When an O atom (bonded to 2 In and 1 Ga at 1.85 to 2.12 Å) in amorphous InGaZnO4 of low density (4.75 g/cm³) (defect-free, quenched sample 8) is calculated with HSE06 on r2SCAN geometries (remark: such values missed their lab check; a learned potential made the glass), the oxygen-17 quadrupolar coupling C_Q is 5.35 MHz.